First-principles data

| compound | symmetry | case | method | formation energy [eV] |
|---|---|---|---|---|
| HfTaSe4 | P-3m1 | neutral Ta-on-Hf antisite, 36-atom cell, from the pure elements | rev-vdW-DF2 | 1.69 |